| Compound | System | Theory | Displacement of Ru from the lattice site [Å] |
|---|---|---|---|
| GaP | Ru on the Ga site, charge +1 | r2SCAN | 0.00 |